Calculated properties

Calculations on MoO₂Cl₂ on the (110) surface of molybdenum precovered with 10.7 silicon atoms per nm² (1.12 nm² cell) with r2SCAN+rVV10//rev-vdW-DF2 (remark: the same calculation in rev-vdW-DF2 missed its lab check on clean surfaces; an adsorbed state may be short-lived) yield an energy of adsorption (negative = exothermic) of -2.71 eV.
Calculations on Si₂Cl₆ adsorbed on the Si-terminated (112) surface of tetragonal MoSi₂ with optB88-vdW//rev-vdW-DF2 (remark: the same calculation in rev-vdW-DF2 missed its lab check) yield an energy of adsorption (negative = exothermic) of -0.73 eV and a formation energy relative to HCl(g), SiH₄(g) and H₂(g) of -5.65 eV.